DFT results

Q: What does r2SCAN+U give for FeOsO4 (space group P21212) (remark: with a line 84% as strong at 561 cm⁻¹)?
A: The ν of the most intense IR absorption is 499 cm-1.